PdFe3Mn [No. 107] by PET-OMat-S (machine-learned potential) → G_Hill 48.70 GPa, modulus of elasticity (Hill average) 128.4 GPa, elastic modulus C11 153.9 GPa, elastic modulus C12 81.10 GPa, elastic modulus C13 111.1 GPa, elastic modulus C33 152.9 GPa